Task: estimate the GGA-PBEsol result for neutral V_Ga (site 2 of 2) in MgGa₂SnN₄ (Pm) (supercell of 32 atoms).
Answer: total magnetic moment per cell 3 μ_B and largest local spin magnetic moment μ_spin 0.590 μ_B

Q: What does GGA-PBEsol give for Ge_Ta (site 2 of 2) in Bi₄Ta₂O₁₁ (P1̄) (1 out of 4)?
A: The total magnetic moment per cell is 0.998 μ_B and the largest local spin magnetic moment μ_spin is 0.136 μ_B.

Q: What does GGA-PBEsol give for Cl_S in ordered CuGa₀.₅Al₀.₅SSe (C2) (with 12.5% chlorine)?
A: The total magnetic moment per cell is 0.926 μ_B and the largest local spin magnetic moment μ_spin is 0.217 μ_B.

Task: estimate the vdW-DF2 result for neutral C_Cl (site 1 of 3) in Sr₆CSeCl₆ (P4/mmm) (supercell of 28 atoms).
Answer: total magnetic moment per cell 3 μ_B and largest local spin magnetic moment μ_spin 0.694 μ_B